Calculated properties

| Formula | Symmetry | Case | Theory | Average volume per atom [Å^3/atom] |
|---|---|---|---|---|
| TiCoPtCu | Pmmm | at 6 GPa | r²SCAN | 13 |
| Cs2TlGaCl6 | P4/mmm | - | GGA-PBEsol | 30 |